Calculated properties

alpha-zinc metaphosphate, Vac_O, site 8f at 0.15 0.49 0.46 by r2SCAN with HSE06 band edges (remark: further charges may be stable) -> unpaired electrons (charge +2) 0.00, unpaired electrons (charge 0) 0.00, unpaired electrons (charge -1) 1, unpaired electrons (charge -2) 0.00